Formula  Space group  System  Method  Remark  Result
gas-phase reaction TaMe5 + H2S → TaMe4(SH) + CH4  -  -  ωB97M(2)//PBE0-D3(BJ)  not checked against measurements; the barrier from the reactants' complex may be much higher  activation enthalpy at 298 K (one step, from separated reactants) 21.2 kJ/mol
freestanding (101)-oriented rutile SnO2 (P42/mnm) film 6 cation layers thick  -  with 1 × (O replaced by 2 F) on each face per 27 Å² cell  r2SCAN+rVV10  not checked against measurements  change from the bulk in the spacing between cation layers 1 and 2 (counted from the surface, mean of both faces) -0.9 %; change from the bulk in the spacing between cation layers 2 and 3 (counted from the surface, mean of both faces) 0.3 %; change from the bulk in the spacing between cation layers 3 and 4 (counted from the surface, mean of both faces) -0.1 %
aqueous conversion of [Ru(C2O4)(H2O)4]⁺ (octahedral, doublet, ligand bound by 2 carboxyl O) to [Ru(C2HO4)(OH)(H2O)4]⁺ (octahedral, doublet, ligand bound by 1 carboxyl O, protonated at carboxyl O)  -  balanced by liquid water; ligand, in any protonation state: oxalate  LC-ωPBE-D3(BJ)/SMD//B3LYP-D4 with no outer waters  not checked against measurements  standard Gibbs energy change at 25 °C 33.1 kJ/mol
aqueous conversion of [Zn(C4H5NO4)(H2O)3] (octahedral, singlet, ligand bound by 1 amine N and 2 carboxyl O) to [Zn(C4H5NO4)(H2O)2] (trigonal bipyramidal, singlet, ligand bound by 1 amine N and 2 carboxyl O)  -  balanced by liquid water; ligand, in any protonation state: iminodiacetate  PBE0-D3(BJ)/SMD//B3LYP-D4 with no outer waters  not checked against measurements  standard Gibbs energy change at 25 °C -5.3 kJ/mol
AlN(10-10), with one NH2 on each top Al and one H on each top N  -  reaction N-H* + Hf(NMe2)4 → N-Hf(NMe2)3* + HNMe2 (first ligand exchange), 0.93 nm² cell  r2SCAN+rVV10  -  length of the new Hf-N bond in the product 2.08 Å
SiH2I2 adsorbed on bare amorphous InGaZnO4  -  coverage 0.86 per nm², intact  r2SCAN+rVV10  not checked against measurements; one small patch, and a learned potential made the glass; at best metastable, as a reacted form is lower in r2SCAN+rVV10  adsorption energy (negative if bound) -1.75 eV
a-Si3N4 slab terminated by NH2 (4.3 nm⁻²) and NH (4.3 nm⁻²)  -  HfCl4 adsorbed on a full inhibitor layer of 2,2,6,6-tetramethyl-3,5-heptanedione (enol) (bound by Hthd + NH2* → C11H19O2* + NH3; 1.7 per nm²), 1.16 nm² cell  transition-state theory on r2SCAN+rVV10  not checked against measurements; one patch of a glass that a learned potential made; the slab has a lower form; with estimated vibrations  log10 of the rate constant of molecular desorption in s⁻¹ (150 °C) 12.9
rutile-structured TiO2  -  (111) film clamped to the lattice of RhO2, space group C2/m, the ideal rutile cell's axes a ≤ b  DFT-LDA  the same calculation in r2SCAN+rVV10 missed its lab check; its symmetry isn't settled; r2SCAN+rVV10 missed a lab check of how strain shifts anatase's soft mode; undoped rutile TiO2 comes out much too soft  soft-mode frequency along a 84 cm-1; soft-mode frequency along b 84 cm-1; soft-mode frequency along c 61 cm-1; soft-mode share of the ionic permittivity along a 0.32; soft-mode share of the ionic permittivity along b 0.32; soft-mode share of the ionic permittivity along c 0.66
alpha-quartz SiO2  P3221  interstitial Ag, net spin 1 μB at charge 0 and 0 μB at charge -1, in a metastable form at charge -1  DD-r2SCAN  one charge is never the lowest (negative U); such values missed their lab check  emission width at 0 K (electron capture at charge 0) 0.65 eV; emission width at 0 K (hole capture at charge -1) 0.65 eV
amorphous Al2O3 surface with an OH density of 7.2 nm⁻²  -  reaction HfCl4 → HfCl3* + Cl*, 1.11 nm² cell  r2SCAN+rVV10  this method missed its lab check on barriers; includes a surface proton's move; one patch of a glass that a learned potential made; other bonds change too; the slab has a lower form  activation barrier (from the adsorbed state) 0.19 eV
ZnS  F-43m  slip by 1/2[1-10] on (111), in the shuffle set, under 2% compressive biaxial strain in the plane  r2SCAN meta-GGA  not checked against measurements  unstable stacking fault energy (relaxed only along the normal) 945 mJ/m²; fraction of the slip at the energy's maximum (relaxed only along the normal) 0.5; greatest restoring stress (relaxed only along the normal) 8.43 GPa
gaseous Rh(acac)(chd)⁺  -  doublet, cation of: (acetylacetonato)(1,3-cyclohexadiene)rhodium  ωB97X-D3(BJ)  -  zero-point energy 6.549 eV
Rh2Ge  Pnma  r2SCAN structure, axes b < a < c  LAK + Boltzmann transport with a constant mean free path  not checked against measurements  transverse orbital magnetoresistance Δρ/ρ (averaged over three axes, with field times mean free path at 100 T nm) 2.8 %; transverse orbital magnetoresistance Δρ/ρ (averaged over three axes, with field times mean free path at 1000 T nm) 63 %; longitudinal orbital magnetoresistance Δρ/ρ (averaged over three axes, with field times mean free path at 100 T nm) 1.2 %; longitudinal orbital magnetoresistance Δρ/ρ (averaged over three axes, with field times mean free path at 1000 T nm) 21 %
Re adatom on porous free-standing graphene lacking one six-atom ring, with 6 in-plane N atoms taking the place of the rim atoms  -  -  HSE06+rVV10 on r2SCAN+rVV10 geometries  the same calculation in r2SCAN+rVV10 missed its lab check  energy relative to an adatom on the pristine sheet (at its deepest site) -3.91 eV
decomposition of chemisorbed or physisorbed CH2OH to surface-bound CHOH and H on Si/Ti-terminated Ti5Si3(0001)  -  -  harmonic transition-state theory on optB88-vdW//rev-vdW-DF2  the same calculation in rev-vdW-DF2 missed its lab check on barriers; the program warned about an electronic state; the barrier may be too low, as DFT didn't follow the whole path  log10 of the forward rate constant in s⁻¹ (200 °C) 3.8; log10 of the forward rate constant in s⁻¹ (300 °C) 5.5; log10 of the forward rate constant in s⁻¹ (400 °C) 6.7; log10 of the backward rate constant in s⁻¹ (300 °C, per site at unit coverages) -1.4
amorphous phase of In-Ga-Zn-O with 4:2:3 cation stoichiometry  -  Ga atom (bonded to 6 O; to 5 O without the defect; 2.50 Å from the defect) at interstitial H (charge +1; as a hydroxyl; nearest metals Ga at 2.5 Å, In at 2.5 Å, In at 2.6 Å, Ga at 2.7 Å and In at 2.8 Å)  r2SCAN meta-GGA  such values missed their lab check; a learned potential made the glass  quadrupole coupling C_Q of ⁷¹Ga 12.8 MHz; field-gradient asymmetry η 0.68
self-trapped holes (a peroxide at charge +2) in amorphous In-Ga oxide (In:Ga = 1:2)  -  charge +2, as a peroxide ion, with O bonded to Ga at 1.95 Å, Ga at 2.00 Å, and O bonded to Ga at 2.04 Å, In at 2.20 Å  r2SCAN meta-GGA  a learned potential made the glass  O-O bond length 1.468 Å; highest harmonic wavenumber of the defect's atoms, with the host held 887 cm-1; mean Bader charge of that O -0.71 e
amorphous phase of In-Ga-Zn-O with 3:1:2 cation stoichiometry  -  O atom (bonded to 1 In, 1 Ga and 1 Zn; 3.18 Å from the defect) at an O vacancy (charge 0; the missing O was bonded to 1 In, 1 Ga and 2 Zn; nearest metals Ga at 1.7 Å, Zn at 1.8 Å, Zn at 1.9 Å, In at 2.6 Å and Ga at 3.3 Å)  LAK on r2SCAN geometries  such values missed their lab check; a learned potential made the glass  quadrupole coupling C_Q of ¹⁷O 4.15 MHz
a-HfO2/a-InGa3Zn2O8 stack  -  O atom (bonded to 1 Ga at 1.85 Å, 1 Zn at 2.04 Å and 1 In at 2.05 Å; 2.5 Å from the defect's centre; 2.7 Å into the amorphous InGa3Zn2O8 from the interface) at an O vacancy (charge +2; 4.1 Å into the amorphous InGa3Zn2O8 from the interface) in a stack  r2SCAN ΔSCF on HSE06 geometries  atoms' shifts narrowly missed their lab check; one small model of the interface; includes a wider rearrangement of the stack; atoms move off their sites  core-level O 1s binding-energy shift (relative to the mean line inside the amorphous InGa3Zn2O8 without the defect) 0.55 eV
gas-phase ion-pair formation e⁻ + Mo(iPrCp) → Mo⁺ + iPrCp⁻ + e⁻  -  -  r2SCAN-D4//ωB97X-D3(BJ)  not checked against measurements  thermochemical threshold energy at 0 K 7.88 eV
V_O in a-In-Ga-Zn-O (In:Ga:Zn = 10:1:1)  -  177-atom sample no. 3, Fermi level at the conduction band minimum, against ½O2  DD-PBE0  a learned potential made the glass; not checked against measurements  formation energy at the most stable site (charge 0) 2.29 eV
polycrystalline bcc Mo interconnect line with a 1 nm nonconducting liner  -  trench twice as deep as wide, 295 K, diffuse walls, grain length a third of the conductor's width  PBEsol + a Boltzmann-Landauer line model  not checked against measurements; some of the line model's inputs missed their lab checks; the grain boundaries' resistance may not be converged  resistance per length (12 nm wide trench) 1570 Ω/μm
isolated neutral Ne–Cd atom pair  -  lowest electronic state found, spin-unrestricted  scalar-relativistic r2SCAN  -  net number of unpaired spins (3 Å apart) 0.00
m-HfO2  -  hydrogen interstitial defect next to a hydrogen interstitial defect (H_{i}–H_{i}), charge -1, spin 1/2, about Ci symmetry, nucleus: Hf with 7 O at 2.05 to 2.25 Å, 4.62 Å from the atom with the most spin, mean of 2 alike  HSE06 hybrid DFT  hardly checked against measurements for such a metal; this charge is never the stable one; the orbital term is left out, and may be large; the isotropic part lacks core polarization  isotropic ¹⁷⁷Hf hyperfine coupling a 9.47 MHz; axial ¹⁷⁷Hf hyperfine coupling b (A∥ = a + 2b) -0.28 MHz